DFT results

crystal & system & theory & remark & IR intensity per cell from the dynamic dipole normal to the surface [km/mol] \\
\hline
α-cristobalite SiO$_2$(101) surface with 4.9 single silanol groups per nm² & band of the O-H stretch of weakly hydrogen-bonded OH bonded to Hf (one mode per cell) at the reacting site after the step O-Hf(C5H5)(NMe2)(OH)* + H2O → O-Hf(C5H5)(OH)2* + HNMe2 (earlier: HfCp(NMe2)3 binds at O-H and loses NMe2 as HNMe2, then H2O replaces the grafted group's NMe2 with OH, releasing HNMe2), 1.6 nm² supercell & r²SCAN+rVV10 & not checked against measurements; the product may have lower forms & 25 \\